Relaxed structures from a DFT study of the reaction Ti(C6H6)2* → Ti(cyclo[CCHCHCHCHCH])(C6H6)* + H* on Si-terminated C54-TiSi2(111) precovered with 5.5 I per nm²

They can include metastable forms and reference structures, such as a clean host or a free molecule. Learned potentials proposed many of the starting structures, and made any amorphous part.

A slab (I10Si64Ti32), relaxed in rev-vdW-DF2 with the first 40 atoms held:
106
Lattice="13.9682 0 0 -5.9337 13.0041 0 0 0 27.5" pbc="T T F"
Si 10.981 0.555 6
Si 1.509 2.181 6
Si 6.006 3.806 6
Si 10.502 5.432 6
Si 1.03 7.057 6
Si 5.526 8.683 6
Si -3.946 10.308 6
Si 0.551 11.934 6
Si 8.08 1.548 6.934
Si -1.392 3.174 6.934
Si 3.104 4.799 6.934
Si 7.601 6.425 6.934
Si -1.871 8.05 6.934
Si 2.625 9.676 6.934
Si 7.122 11.301 6.934
Si -2.35 12.927 6.934
Ti 13.449 0.798 7.256
Ti 3.977 2.423 7.256
Ti 8.473 4.049 7.256
Ti -0.999 5.674 7.256
Ti 3.498 7.3 7.256
Ti 7.994 8.925 7.256
Ti -1.478 10.551 7.256
Ti 3.019 12.176 7.256
Ti 6.051 0.165 8.19
Ti 10.548 1.791 8.19
Ti 1.076 3.416 8.19
Ti 5.572 5.042 8.19
Ti 10.068 6.667 8.19
Ti 0.597 8.293 8.19
Ti 5.093 9.918 8.19
Ti -4.379 11.544 8.19
Si 1.948 1.04 8.512
Si 6.445 2.666 8.512
Si 10.941 4.291 8.512
Si 1.469 5.917 8.512
Si 5.965 7.542 8.512
Si -3.506 9.168 8.512
Si 0.99 10.793 8.512
Si 5.486 12.419 8.512
Si 8.501 0.477 9.443
Si 12.957 2.102 9.43
Si 3.501 3.727 9.442
Si 8.027 5.34 9.446
Si -1.446 6.982 9.438
Si 3.044 8.621 9.426
Si 7.503 10.22 9.437
Si -1.956 11.847 9.431
Si 4.33 1.303 9.72
Si 8.838 2.93 9.712
Si -0.642 4.573 9.71
Si 3.834 6.219 9.735
Si 8.33 7.826 9.734
Si -1.124 9.439 9.722
Si 3.38 11.073 9.736
Si 7.857 12.704 9.726
Si 1.456 2.281 10.505
Si 5.946 3.906 10.488
Si 10.436 5.517 10.501
Si -4.004 10.406 10.493
Si 0.506 12.073 10.526
Si 10.915 0.628 10.607
Si 0.988 7.166 10.556
Si 5.47 8.728 10.657
Ti 6.78 1.542 11.082
Ti 11.293 3.125 11.135
Ti 1.832 4.758 11.112
Ti 6.349 6.337 11.095
Ti -3.136 7.998 11.133
Ti 1.325 9.656 11.076
Ti 5.84 11.239 11.107
Ti -3.617 12.883 11.12
Ti 8.399 4.147 11.935
Ti 13.35 0.833 11.996
Ti 3.94 2.469 11.976
Ti -1.056 5.737 11.968
Ti 3.459 7.384 12.037
Ti 7.852 8.962 12.006
Ti -1.53 10.607 11.987
Ti 2.982 12.323 11.993
Si 9.191 1.806 12.128
Si 3.717 9.914 12.127
Si 4.785 0.111 12.176
Si -0.224 3.375 12.152
Si 4.249 5.001 12.233
Si -0.669 8.247 12.168
Si 8.688 6.642 12.322
Si 8.274 11.484 12.263
Si 6.096 3.553 12.84
Si 10.597 5.28 12.846
Si -3.877 10.017 12.841
Si 1.583 2.014 12.875
Si 0.643 11.579 12.862
Si 1.127 6.828 12.976
Si 11.071 0.855 13.186
Si 5.611 9.201 13.266
I 4.246 6.336 14.639
I 8.339 7.784 14.732
I 8.097 12.693 14.68
I -0.24 5.293 14.834
I 2.149 12.164 14.838
I 3.329 2.191 14.89
I 7.726 3.696 14.854
I -2.204 10.329 14.895
I 10.931 1.708 15.624
I 5.293 9.988 15.678
